Calculated properties

amorphous InGaZnO4 of low density (5.24 g/cm³), O atom (bonded to 2 Ga and 1 Zn; 3.70 Å from the defect) at an O vacancy holding one H (charge -1; as H on metal; the missing O was bonded to 2 In and 2 Zn; nearest metals In at 1.7 Å, Zn at 1.8 Å, In at 2.1 Å, Zn at 2.3 Å and Ga at 3.4 Å) by DFT (r2SCAN) (remark: such values missed their lab check; a learned potential made the glass; it may ionize in a larger cell; metals trap two of the electrons, and in HSE06 such forms are almost never as stable as charge +1) → ¹⁷O C_Q 4.37 MHz, quadrupolar asymmetry parameter ηQ 0.68